Relaxed structures from a DFT study of SiH2I2 adsorbed on Si-terminated tetragonal WSi2(112) precovered with 9.6 CO per nm²

They can include metastable forms and reference structures, such as a clean host or a free molecule. Learned potentials proposed many of the starting structures, and made any amorphous part.

A slab (C12H2I2O12Si61W24), relaxed in rev-vdW-DF2 with the first 48 atoms held:
113
Lattice="12.8777 0 0 -3.2607 9.6582 0 0 0 30" pbc="T T F"
Si 3.079 3.092 6
Si 9.518 3.092 6
Si -0.154 6.311 6
Si 6.285 6.311 6
Si 3.051 9.531 6
Si 9.49 9.531 6
Si 5.51 2.3 6.67
Si 11.949 2.3 6.67
Si 2.276 5.519 6.67
Si 8.715 5.519 6.67
Si -0.957 8.739 6.67
Si 5.482 8.739 6.67
W 1.479 1.485 7.321
W 7.918 1.485 7.321
W 4.685 4.705 7.321
W 11.124 4.705 7.321
W 1.451 7.924 7.321
W 7.89 7.924 7.321
Si 3.887 0.671 7.973
Si 10.326 0.671 7.973
Si 0.654 3.89 7.973
Si 7.093 3.89 7.973
Si 3.86 7.109 7.973
Si 10.299 7.109 7.973
Si 3.085 3.098 8.643
Si 9.524 3.098 8.643
Si -0.148 6.317 8.643
Si 6.29 6.317 8.643
Si 3.057 9.537 8.643
Si 9.496 9.537 8.643
W 5.493 2.283 9.294
W 11.932 2.283 9.294
W 2.26 5.503 9.294
W 8.699 5.503 9.294
W -0.973 8.722 9.294
W 5.465 8.722 9.294
Si 1.462 1.468 9.946
Si 7.901 1.468 9.946
Si 4.668 4.688 9.946
Si 11.107 4.688 9.946
Si 1.435 7.907 9.946
Si 7.874 7.907 9.946
Si 3.893 0.676 10.616
Si 10.332 0.676 10.616
Si 0.66 3.896 10.616
Si 7.099 3.896 10.616
Si 3.866 7.115 10.616
Si 10.304 7.115 10.616
W 3.119 3.092 11.338
W 9.486 3.058 11.331
W -0.199 6.34 11.308
W 6.285 6.305 11.326
W 3.037 9.518 11.317
W 9.499 9.543 11.313
Si 5.495 2.274 11.937
Si 8.783 5.425 11.901
Si 2.254 5.49 11.899
Si 5.406 8.726 11.881
Si 11.956 2.265 12.035
Si -0.987 8.767 11.982
Si 7.886 8.001 12.383
Si 4.68 4.725 12.484
Si 7.928 1.478 12.699
Si 11.12 4.718 12.654
Si 1.371 7.898 12.712
Si 1.428 1.477 12.917
W 0.628 3.993 13.098
W 10.252 0.586 13.255
W 7.114 3.89 13.333
W 10.251 7.191 13.311
W 4.005 0.68 13.383
W 3.86 7.102 13.407
Si 3.093 9.463 13.835
Si 9.895 3.014 13.922
Si 7.464 6.262 13.891
Si 9.245 9.435 13.882
Si 3.182 3.058 13.987
Si -0.408 6.13 14.16
Si 1.888 5.788 14.381
Si 6.005 8.124 14.351
Si 5.701 2.329 14.74
Si -0.982 8.707 14.733
Si 4.968 4.95 14.785
C 0.68 0.918 14.866
C 1.811 3.658 15.123
C 10.427 0.777 15.232
Si 0.251 2.678 15.23
C 7.918 3.774 15.188
C 9.77 6.798 15.231
C 3.414 7.456 15.338
C 4.103 0.393 15.38
C 6.886 0.952 15.387
C 11.272 3.434 15.596
O 1.499 0.185 15.739
O 2.098 4.896 15.808
C -0.276 7.222 15.832
C 4.931 3.452 16.138
O 7.617 0.706 16.305
O 8.159 3.788 16.333
C 6.023 8.032 16.261
O 10.587 0.859 16.389
O 11.039 4.241 16.431
O 9.512 6.696 16.362
O 4.279 0.288 16.532
O 3.141 7.618 16.462
O 0.052 7.125 16.977
O 4.51 3.332 17.241
O 6.097 7.793 17.377
I 0.704 2.179 18.283
H -0.556 5.162 18.565
Si 0.418 4.404 19.381
I 2.531 5.593 19.56
H -0.08 4.082 20.743

A slab (C12H2I2O12Si61W24), relaxed in rev-vdW-DF2 with the first 48 atoms held:
113
Lattice="12.8777 0 0 -3.2607 9.6582 0 0 0 30" pbc="T T F"
Si 3.079 3.092 6
Si 9.518 3.092 6
Si -0.154 6.311 6
Si 6.285 6.311 6
Si 3.051 9.531 6
Si 9.49 9.531 6
Si 5.51 2.3 6.67
Si 11.949 2.3 6.67
Si 2.276 5.519 6.67
Si 8.715 5.519 6.67
Si -0.957 8.739 6.67
Si 5.482 8.739 6.67
W 1.479 1.485 7.321
W 7.918 1.485 7.321
W 4.685 4.705 7.321
W 11.124 4.705 7.321
W 1.451 7.924 7.321
W 7.89 7.924 7.321
Si 3.887 0.671 7.973
Si 10.326 0.671 7.973
Si 0.654 3.89 7.973
Si 7.093 3.89 7.973
Si 3.86 7.109 7.973
Si 10.299 7.109 7.973
Si 3.085 3.098 8.643
Si 9.524 3.098 8.643
Si -0.148 6.317 8.643
Si 6.29 6.317 8.643
Si 3.057 9.537 8.643
Si 9.496 9.537 8.643
W 5.493 2.283 9.294
W 11.932 2.283 9.294
W 2.26 5.503 9.294
W 8.699 5.503 9.294
W -0.973 8.722 9.294
W 5.465 8.722 9.294
Si 1.462 1.468 9.946
Si 7.901 1.468 9.946
Si 4.668 4.688 9.946
Si 11.107 4.688 9.946
Si 1.435 7.907 9.946
Si 7.874 7.907 9.946
Si 3.893 0.676 10.616
Si 10.332 0.676 10.616
Si 0.66 3.896 10.616
Si 7.099 3.896 10.616
Si 3.866 7.115 10.616
Si 10.304 7.115 10.616
W 3.101 3.081 11.284
W 9.513 3.07 11.304
W 6.251 6.277 11.287
W -0.168 6.368 11.304
W 3.033 9.51 11.317
W 9.488 9.538 11.285
Si 2.283 5.452 11.91
Si 5.437 8.692 11.888
Si 5.469 2.304 11.969
Si 11.942 2.265 12.029
Si 8.767 5.486 11.998
Si -0.987 8.797 11.954
Si 7.928 1.455 12.626
Si 11.126 4.728 12.634
Si 7.867 7.861 12.579
Si 4.7 4.673 12.684
Si 1.385 7.937 12.668
Si 1.441 1.547 12.806
W 0.604 3.994 13.087
W 10.246 0.618 13.219
W 7.234 3.849 13.219
W 10.327 7.237 13.24
W 3.954 0.714 13.436
W 3.783 7.106 13.515
Si 3.089 9.53 13.818
Si 9.26 9.468 13.804
Si 9.686 3.019 13.873
Si -0.31 6.243 13.927
Si 6.688 6.164 13.861
Si 1.955 5.601 14.413
Si 5.896 8.405 14.48
Si 5.693 2.484 14.623
Si 3.053 2.747 14.739
Si -1.059 8.866 14.694
C 0.539 0.957 14.901
C 9.567 6.889 15.09
C 10.376 0.797 15.211
Si -0.075 2.696 15.197
C 1.498 3.627 15.229
C 7.736 3.963 15.167
C 4.148 0.428 15.417
C 6.83 1.126 15.369
C 11.015 3.564 15.389
C 3.111 7.518 15.358
Si 5.074 6.036 15.516
C 4.463 3.471 15.551
C -0.308 7.433 15.713
O 1.439 0.33 15.756
O 1.853 4.869 15.916
O 10.789 4.404 16.208
O 9.121 6.814 16.156
O 7.528 0.87 16.303
O 7.906 4.037 16.321
O 4.727 4.605 16.274
O 10.483 0.878 16.373
C 5.8 7.613 16.358
O 2.686 7.743 16.429
O 4.305 0.293 16.567
O -0.262 7.005 16.816
O 6.112 7.991 17.44
I -0.215 2.269 18.388
H 1.432 5.081 18.528
I 3.7 2.829 19.239
Si 1.477 3.831 19.322
H 1.084 4.024 20.741

A slab (C12H2I2O12Si61W24), relaxed in rev-vdW-DF2 with the first 48 atoms held:
113
Lattice="12.8777 0 0 -3.2607 9.6582 0 0 0 30" pbc="T T F"
Si 3.079 3.092 6
Si 9.518 3.092 6
Si -0.154 6.311 6
Si 6.285 6.311 6
Si 3.051 9.531 6
Si 9.49 9.531 6
Si 5.51 2.3 6.67
Si 11.949 2.3 6.67
Si 2.276 5.519 6.67
Si 8.715 5.519 6.67
Si -0.957 8.739 6.67
Si 5.482 8.739 6.67
W 1.479 1.485 7.321
W 7.918 1.485 7.321
W 4.685 4.705 7.321
W 11.124 4.705 7.321
W 1.451 7.924 7.321
W 7.89 7.924 7.321
Si 3.887 0.671 7.973
Si 10.326 0.671 7.973
Si 0.654 3.89 7.973
Si 7.093 3.89 7.973
Si 3.86 7.109 7.973
Si 10.299 7.109 7.973
Si 3.085 3.098 8.643
Si 9.524 3.098 8.643
Si -0.148 6.317 8.643
Si 6.29 6.317 8.643
Si 3.057 9.537 8.643
Si 9.496 9.537 8.643
W 5.493 2.283 9.294
W 11.932 2.283 9.294
W 2.26 5.503 9.294
W 8.699 5.503 9.294
W -0.973 8.722 9.294
W 5.465 8.722 9.294
Si 1.462 1.468 9.946
Si 7.901 1.468 9.946
Si 4.668 4.688 9.946
Si 11.107 4.688 9.946
Si 1.435 7.907 9.946
Si 7.874 7.907 9.946
Si 3.893 0.676 10.616
Si 10.332 0.676 10.616
Si 0.66 3.896 10.616
Si 7.099 3.896 10.616
Si 3.866 7.115 10.616
Si 10.304 7.115 10.616
W 3.119 3.087 11.329
W 9.49 3.064 11.314
W -0.196 6.339 11.315
W 6.283 6.303 11.307
W 3.039 9.515 11.319
W 9.499 9.541 11.305
Si 8.794 5.427 11.876
Si 2.294 5.481 11.888
Si 5.409 8.723 11.929
Si 5.496 2.274 11.954
Si -0.999 8.765 11.963
Si 11.947 2.269 12.05
Si 7.842 8.045 12.37
Si 7.934 1.495 12.694
Si 4.699 4.699 12.695
Si 11.114 4.72 12.673
Si 1.374 7.889 12.7
Si 1.418 1.478 12.912
W 0.65 3.999 13.093
W 10.258 0.626 13.232
W 3.957 0.635 13.338
W 7.147 3.905 13.292
W 10.238 7.202 13.308
W 3.87 7.126 13.384
Si 7.548 6.284 13.826
Si 3.071 9.526 13.832
Si 9.9 3.027 13.925
Si 9.223 9.448 13.895
Si 3.196 3.005 13.968
Si -0.331 6.177 14.044
Si 1.97 5.761 14.368
Si 6.022 8.119 14.462
Si 5.571 2.541 14.706
Si -1.006 8.764 14.702
C 0.655 0.926 14.884
Si 5.356 5.5 14.972
C 1.841 3.667 15.091
C 10.317 0.711 15.238
Si 0.263 2.693 15.236
C 7.932 3.781 15.157
C 9.81 6.803 15.242
C 4.086 0.471 15.345
C 3.389 7.577 15.289
C 6.747 1.133 15.383
C 11.254 3.426 15.603
C -0.235 7.317 15.736
O 1.488 0.202 15.754
O 2.131 4.896 15.802
C 4.976 3.86 16.043
C 6.042 7.086 16.17
O 7.422 0.913 16.338
O 8.167 3.811 16.305
O 10.43 0.768 16.398
O 9.579 6.687 16.374
O 3.117 7.77 16.41
O 4.237 0.415 16.503
O 11.013 4.203 16.461
O 0.032 7.106 16.879
O 4.605 3.755 17.176
O 6.406 7.15 17.293
I 0.679 2.27 18.222
H -0.647 5.22 18.587
Si 0.376 4.486 19.364
I 2.46 5.715 19.494
H -0.078 4.107 20.727

A slab (C12H2I2O12Si61W24), relaxed in rev-vdW-DF2 with the first 48 atoms held:
113
Lattice="12.8777 0 0 -3.2607 9.6582 0 0 0 30" pbc="T T F"
Si 3.079 3.092 6
Si 9.518 3.092 6
Si -0.154 6.311 6
Si 6.285 6.311 6
Si 3.051 9.531 6
Si 9.49 9.531 6
Si 5.51 2.3 6.67
Si 11.949 2.3 6.67
Si 2.276 5.519 6.67
Si 8.715 5.519 6.67
Si -0.957 8.739 6.67
Si 5.482 8.739 6.67
W 1.479 1.485 7.321
W 7.918 1.485 7.321
W 4.685 4.705 7.321
W 11.124 4.705 7.321
W 1.451 7.924 7.321
W 7.89 7.924 7.321
Si 3.887 0.671 7.973
Si 10.326 0.671 7.973
Si 0.654 3.89 7.973
Si 7.093 3.89 7.973
Si 3.86 7.109 7.973
Si 10.299 7.109 7.973
Si 3.085 3.098 8.643
Si 9.524 3.098 8.643
Si -0.148 6.317 8.643
Si 6.29 6.317 8.643
Si 3.057 9.537 8.643
Si 9.496 9.537 8.643
W 5.493 2.283 9.294
W 11.932 2.283 9.294
W 2.26 5.503 9.294
W 8.699 5.503 9.294
W -0.973 8.722 9.294
W 5.465 8.722 9.294
Si 1.462 1.468 9.946
Si 7.901 1.468 9.946
Si 4.668 4.688 9.946
Si 11.107 4.688 9.946
Si 1.435 7.907 9.946
Si 7.874 7.907 9.946
Si 3.893 0.676 10.616
Si 10.332 0.676 10.616
Si 0.66 3.896 10.616
Si 7.099 3.896 10.616
Si 3.866 7.115 10.616
Si 10.304 7.115 10.616
W 9.501 9.538 11.215
W 9.488 3.075 11.291
W -0.176 6.294 11.335
W 6.297 6.304 11.321
W 3.026 9.514 11.348
W 3.077 3.081 11.362
Si 8.796 5.447 11.832
Si 5.487 2.268 11.928
Si 11.902 2.305 11.888
Si 2.263 5.521 11.87
Si -1.035 8.71 11.979
Si 5.469 8.7 12.059
Si 7.888 8.152 12.448
Si 1.473 1.425 12.648
Si 4.716 4.723 12.589
Si 7.976 1.48 12.682
Si 1.425 7.903 12.699
Si 11.076 4.727 12.767
W 10.393 0.752 13.269
W 7.07 3.857 13.314
W 0.636 3.952 13.348
W 10.219 7.158 13.327
W 3.896 0.653 13.391
W 3.853 7.111 13.362
Si 7.583 6.248 13.75
Si 2.987 3.002 13.933
Si 9.65 3.166 13.857
Si -0.095 6.331 13.897
Si 3.091 9.558 13.87
Si -0.377 1.771 14.296
Si 2.465 5.341 14.473
Si 5.427 2.448 14.628
Si -1.148 8.832 14.71
Si 8.741 8.884 14.696
Si 5.301 5.281 14.972
Si 5.985 7.47 15.02
C 10.179 6.296 15.143
C 9.847 0.862 15.205
C 7.759 3.817 15.219
C -0.056 3.967 15.239
C 3.438 7.772 15.228
C 4.034 0.441 15.387
C 0.216 0.523 15.446
C 6.574 1.169 15.517
C -0.133 7.439 15.57
O 1.427 0.172 15.946
C 4.88 3.654 16.077
C 7.639 8.025 16.116
O 10.142 5.846 16.211
O 9.65 0.981 16.345
O -0.416 4.048 16.347
C 2.398 5.265 16.341
O 7.966 3.846 16.368
O 3.21 7.937 16.373
O 4.138 0.373 16.548
O 7.025 0.964 16.585
O 0.24 7.131 16.663
O 4.634 3.494 17.233
O 7.895 7.752 17.239
H 2.04 2.38 17.465
O 2.396 5.192 17.483
Si 1.738 1.662 18.734
H 2.42 0.349 18.816
I 12.186 1.292 18.795
I 2.472 3.061 20.601

A slab (C12H2I2O12Si61W24), relaxed in rev-vdW-DF2 with the first 48 atoms held:
113
Lattice="12.8777 0 0 -3.2607 9.6582 0 0 0 30" pbc="T T F"
Si 3.079 3.092 6
Si 9.518 3.092 6
Si -0.154 6.311 6
Si 6.284 6.311 6
Si 3.051 9.531 6
Si 9.49 9.531 6
Si 5.51 2.3 6.67
Si 11.949 2.3 6.67
Si 2.276 5.52 6.67
Si 8.715 5.52 6.67
Si -0.957 8.739 6.67
Si 5.482 8.739 6.67
W 1.479 1.485 7.322
W 7.918 1.485 7.322
W 4.685 4.705 7.322
W 11.124 4.705 7.322
W 1.451 7.924 7.322
W 7.89 7.924 7.322
Si 3.887 0.671 7.973
Si 10.326 0.671 7.973
Si 0.654 3.89 7.973
Si 7.093 3.89 7.973
Si 3.86 7.109 7.973
Si 10.298 7.109 7.973
Si 3.085 3.098 8.643
Si 9.524 3.098 8.643
Si -0.148 6.317 8.643
Si 6.29 6.317 8.643
Si 3.057 9.537 8.643
Si 9.496 9.537 8.643
W 5.493 2.283 9.294
W 11.932 2.283 9.294
W 2.26 5.503 9.294
W 8.699 5.503 9.294
W -0.973 8.722 9.294
W 5.465 8.722 9.294
Si 1.462 1.468 9.946
Si 7.901 1.468 9.946
Si 4.668 4.688 9.946
Si 11.107 4.688 9.946
Si 1.435 7.907 9.946
Si 7.874 7.907 9.946
Si 3.893 0.676 10.616
Si 10.332 0.676 10.616
Si 0.66 3.896 10.616
Si 7.099 3.896 10.616
Si 3.866 7.115 10.616
Si 10.304 7.115 10.616
W 9.496 9.544 11.25
W 3.069 3.092 11.333
W 9.498 3.059 11.33
W 6.303 6.304 11.307
W 3.029 9.521 11.304
W -0.169 6.297 11.361
Si 8.784 5.436 11.826
Si 5.49 2.272 11.914
Si 2.25 5.516 11.933
Si -1.007 8.703 11.929
Si 5.429 8.747 11.919
Si 11.93 2.282 11.952
Si 7.901 8.098 12.422
Si 4.686 4.779 12.589
Si 1.402 1.474 12.704
Si 7.904 1.45 12.729
Si 1.435 7.951 12.721
Si 11.106 4.731 12.752
W 3.845 0.691 13.347
W 10.358 0.704 13.319
W 10.198 7.108 13.276
W 3.913 7.182 13.329
W 0.639 3.913 13.376
W 7.056 3.896 13.375
Si 7.671 6.263 13.822
Si 6.281 0.031 13.899
Si 3.042 3.174 13.862
Si 9.529 3.172 13.875
Si -0.119 6.37 13.993
Si 6.123 8.029 14.423
Si -1.264 8.932 14.436
Si 9.245 9.305 14.412
Si 5.332 2.509 14.563
Si 2.345 5.588 14.576
Si 12.086 2.119 14.658
Si 5.248 5.571 14.939
C 9.544 0.772 15.157
C 9.961 6.57 15.198
C 3.452 7.813 15.2
C 3.4 0.93 15.305
C 7.6 3.83 15.316
C 0.577 3.938 15.404
C 10.778 3.239 15.579
C -0.362 7.762 15.688
C 6.101 1.406 15.906
C 3.632 4.864 15.94
C 12.626 0.697 16.067
C 6.126 7.064 16.135
O 9.125 0.849 16.245
O 9.836 6.339 16.331
O 3.253 7.984 16.345
O 3.166 1.105 16.44
O 7.799 3.86 16.463
O 0.591 3.994 16.568
O 10.55 3.66 16.653
O -0.04 7.568 16.8
O 6.234 1.05 17.003
O 3.539 4.323 17
O 0.092 0.75 17.199
O 6.507 7.091 17.255
H 1.971 2.879 18.921
I 1.865 6.045 19.652
Si 1.387 3.666 20.035
I -1.025 3.238 20.116
H 1.969 3.291 21.348

A slab (C12O12Si60W24), relaxed in rev-vdW-DF2 with the first 48 atoms held:
108
Lattice="12.8777 0 0 -3.2607 9.6582 0 0 0 30" pbc="T T F"
Si 3.079 3.092 6
Si 9.518 3.092 6
Si -0.154 6.311 6
Si 6.285 6.311 6
Si 3.051 9.531 6
Si 9.49 9.531 6
Si 5.51 2.3 6.67
Si 11.949 2.3 6.67
Si 2.276 5.519 6.67
Si 8.715 5.519 6.67
Si -0.957 8.739 6.67
Si 5.482 8.739 6.67
W 1.479 1.485 7.321
W 7.918 1.485 7.321
W 4.685 4.705 7.321
W 11.124 4.705 7.321
W 1.451 7.924 7.321
W 7.89 7.924 7.321
Si 3.887 0.671 7.973
Si 10.326 0.671 7.973
Si 0.654 3.89 7.973
Si 7.093 3.89 7.973
Si 3.86 7.109 7.973
Si 10.299 7.109 7.973
Si 3.085 3.098 8.643
Si 9.524 3.098 8.643
Si -0.148 6.317 8.643
Si 6.29 6.317 8.643
Si 3.057 9.537 8.643
Si 9.496 9.537 8.643
W 5.493 2.283 9.294
W 11.932 2.283 9.294
W 2.26 5.503 9.294
W 8.699 5.503 9.294
W -0.973 8.722 9.294
W 5.465 8.722 9.294
Si 1.462 1.468 9.946
Si 7.901 1.468 9.946
Si 4.668 4.688 9.946
Si 11.107 4.688 9.946
Si 1.435 7.907 9.946
Si 7.874 7.907 9.946
Si 3.893 0.676 10.616
Si 10.332 0.676 10.616
Si 0.66 3.896 10.616
Si 7.099 3.896 10.616
Si 3.866 7.115 10.616
Si 10.304 7.115 10.616
W 3.118 3.08 11.335
W 9.492 3.064 11.321
W -0.194 6.343 11.322
W 6.282 6.303 11.309
W 3.036 9.514 11.322
W 9.5 9.541 11.306
Si 8.792 5.43 11.88
Si 2.305 5.483 11.882
Si 5.408 8.725 11.929
Si 5.493 2.273 11.959
Si 11.941 2.273 12.037
Si -0.998 8.761 11.958
Si 7.84 8.045 12.373
Si 7.931 1.496 12.699
Si 4.695 4.698 12.708
Si 11.112 4.716 12.683
Si 1.386 7.9 12.68
Si 1.426 1.478 12.877
W 0.658 4 13.083
W 10.257 0.631 13.232
W 3.942 0.631 13.346
W 7.143 3.907 13.294
W 10.245 7.198 13.311
W 3.859 7.131 13.394
Si 7.536 6.288 13.828
Si 3.066 9.536 13.837
Si 9.869 3.037 13.938
Si 9.223 9.441 13.896
Si 3.189 3.002 13.994
Si -0.301 6.201 13.985
Si 1.994 5.724 14.376
Si 6.013 8.133 14.461
Si 5.565 2.567 14.724
Si -1.026 8.8 14.705
C 0.617 0.91 14.923
Si 5.355 5.522 14.982
Si 0.23 2.695 15.123
C 1.834 3.639 15.146
C 10.315 0.714 15.24
C 7.929 3.79 15.161
C 9.831 6.758 15.242
C 3.374 7.573 15.302
C 4.083 0.488 15.353
C 6.738 1.149 15.391
C 11.307 3.4 15.695
C -0.216 7.379 15.72
O 1.48 0.227 15.778
O 2.124 4.881 15.822
C 4.984 3.887 16.068
C 6.05 7.105 16.174
O 7.42 0.927 16.339
O 8.16 3.826 16.309
O 10.424 0.765 16.4
O 9.614 6.6 16.369
O 3.1 7.763 16.421
O 4.234 0.439 16.511
O 11.044 4.1 16.599
O 0.008 7.071 16.842
O 4.613 3.797 17.199
O 6.447 7.17 17.285
